Simulation summary

IrSi (iridium monosilicide) in Pnma, Brᵢ, alternative low-energy Br site with 4 Ir + 5 Si neighbours, host Si/Ir atoms pushed off their lattice sites, 1.07 Å from the closest ideal Ir site / r2SCAN meta-GGA / vibrational energy ħω of Br in the fixed host (lowest of three modes): 17 meV / vibrational energy ħω of Br in the fixed host (middle of three modes): 20 meV / vibrational energy ħω of Br in the fixed host (highest of three modes): 24 meV